We ran HSE06@PBE on orthorhombic Hg1 O4 S1 [Pmn21] (using the CdSO4 cell parameters) and found that its theoretical lowest direct band-gap energy E_dir is 3.732 eV. When Cs4SeS4 [P-43m] is calculated with HSE06@PBE, the theoretical lowest direct band-gap energy E_dir is 2.061 eV. We ran PBE on trigonal Al3 Ga2 N6 Y1 [P3m1] (-2.4% equibiaxial strain in (0001)) and found that its theoretical lowest direct band-gap energy E_dir is 0.814 eV. We ran PBE0 on monoclinic Ag1 Cl4 Sb1 [C2/m] (+3% biaxial strain in (100), no Poisson relaxation) and found that its theoretical lowest direct band-gap energy E_dir is 3.461 eV.